Simulation summary

Zn2SO4 (P2/c) by r2SCAN+rVV10 => electron effective mass 0.39 m_e
Cd$_4$SSe$_2$Te (Pm) by GGA-PBEsol (remark: doubtful: the gap is so narrow that the bands may be inverted) => electron effective mass 0.05 m_e